DFT results

| Formula | System | Method | Remark | Result |
|---|---|---|---|---|
| methylated amorphous SiO2 with 2.8 × 10¹⁴ Si-CH3/cm² and 1.4 × 10¹⁴ OH/cm² (SiOCH model) | reaction BuSH → SBu* + H* (by S-H scission, opening one of the surface's Si-O bonds; BuSH = butanethiol), in-plane cell area 1.45 nm² | r²SCAN+rVV10 | one patch of a glass that a learned potential made; the slab may have a lower form | d_TS(H–O) of the bond formed in the reaction 1.23 Å; d_TS(S–Si) of the bond formed in the reaction 2.34 Å; S–H separation at the saddle point for the bond that breaks 1.61 Å; O–Si separation at the saddle point for the bond that breaks 1.84 Å; lower limit on the imaginary-mode wavenumber at the TS 959 cm⁻¹ |
| Al2O3 (amorphous, 7.2 surface F per nm²) | reaction aniline → NHPh* + H* (by N-H scission), in-plane cell area 1.11 nm² | r²SCAN+rVV10 | one patch of a glass that a learned potential made; the slab has a lower form | d_TS(H–O) of the bond formed in the reaction 0.98 Å; d_TS(N–Al) of the bond formed in the reaction 1.80 Å; N–H separation at the saddle point for the bond that breaks 2.16 Å; lower limit on the imaginary-mode wavenumber at the TS 92 cm⁻¹ |